Compound & Symmetry & System & Theory & Remark & Heat of formation [eV/atom] \\
\hline
GaAl2As2Sb & P3m1 & - & DFT-PBEsol & - & -0.3 \\
orthorhombic GaAlNAs & P222₁ & - & DFT-PBEsol & doubtful: it includes the strain energy of another functional's geometry & -0.4 \\
CdCl2 & R-3m & sheet, 1 layer & rev-vdW-DF2 & - & -1.2 \\
monoclinic InGaTe₂ & P2/m & - & DFT-PBE & - & -0.2 \\
orthorhombic ZrPtSi₂ & Pmn2₁ & - & PET-OMAD-S (machine-learned potential) & - & -0.8 \\
monoclinic In₄PAs₃ & Pm & - & DFT-r2SCAN & - & -0.4 \\
cubic Al₃GaAs₄ & P4̄3m & - & DFT-PBEsol & - & -0.4 \\
monoclinic WMoN & P2/m & - & DFT-r2SCAN & - & -0.2 \\